Calculated properties

r2SCAN+rVV10 gives an unsupported (100) nanosheet comprising 8 cationic layers of t-Hf0.5Zr0.5O2 (P42/nmc) (bare slab biaxially strained by -1.5%, Hf and Zr on alternating cation planes, indices based on a 3.6 × 3.6 × 5.2 Å unit cell) (remark: not checked against measurements) a bulk stress σ_xx at the same strain (x along the 5.10 Å in-plane cell edge, tension positive) of -5.65 GPa, an in-plane stress σ orthogonal to the 5.10 Å cell vector (bulk reference at the same strain, + tensile, − compressive) of -4.36 GPa and a magnitude of the in-plane shear component of the bulk stress tensor at the same strain (x along the 5.10 Å cell vector) of 0.04 GPa.